Computed values

Within PBEsol (partly with r2SCAN force constants) + T-matrix and Boltzmann transport, Na on Si's site in 4H-SiC [P63mc] (4H polytype, quasi-cubic (k) Si site, charge -3, no free-carrier scattering, 1e20 defects/cm³, 300 K, relaxation-time approximation) (remark: the same calculation in r2SCAN missed its lab check on dopants that give free carriers; the defect's scattering is probably a little low; from a small supercell, whose images affect the defect strongly) is found to have a vibrational frequency below which modes carry 50% of the phonon heat flux of 3.1 THz and a cutoff phonon mean free path for 50% accumulation of κ_lat of 1200 nm.